compound & symmetry & case & method & remark & total energy minus that of the P3m1 configuration in which 33% of pairs are unlike [meV atom⁻¹] \\
\hline
GaAlAs$_{2}$ & P3m1 & 50% unlike-species pairs, P3m1 ordering & r²SCAN+D3(BJ) & - & 0.710 \\
CoZnO$_{2}$ & P3m1 & 50% unlike-species pairs, P3m1 ordering & MACE-MPA-0 (machine-learned potential) & - & 3.831 \\
GaAlN$_{2}$ & P3m1 & 50% unlike-species pairs, P3m1 ordering & PET-OMAD-S+D3(BJ) (machine-learned potential) & - & -0.095 \\
In3P2As & P63mc & - & r²SCAN+rVV10 & doubtful: it includes the strain energy of another functional's geometry & 0.039 \\
Ga2PAs & P3m1 & P3m1 order with 17% unlike pairs & r²SCAN & doubtful: it includes the strain energy of another functional's geometry & -0.165 \\
Ga2AlP3 & P63mc & - & GFN1-xTB (tight binding) & - & -0.686 \\
MgZnO$_{2}$ & P3m1 & 17% unlike-species pairs, P3m1 ordering & PBEsol+D3(BJ) & doubtful: it includes the strain energy of another functional's geometry & 2.208 \\
MgCd$_{2}$Se$_{3}$ & P3m1 & 17% unlike-species pairs, P3m1 ordering & DFT-LDA & doubtful: it includes the strain energy of another functional's geometry & -0.370 \\
MgZn$_{2}$O$_{3}$ & P6$_{3}$mc & - & MACE-MPA-0 (machine-learned potential) & - & 1.032 \\
Zn$_{3}$S$_{2}$Se & P6$_{3}$mc & - & HSEsol & doubtful: it includes the strain energy of another functional's geometry & 0.007 \\
SnSiGe$_{2}$ & R3m & - & PET-OMAD-S (machine-learned potential) & - & 0.424 \\
Ga$_{2}$AlN$_{3}$ & P3m1 & 17% unlike-species pairs, P3m1 ordering & GGA-PBEsol & - & -1.013 \\